Calculated properties

| crystal | space group | functional | mean atomic volume [Å^3/atom] |
|---|---|---|---|
| Mg₄ScAg | P4/mmm, No. 123 | DFT (PBEsol) | 20.9 |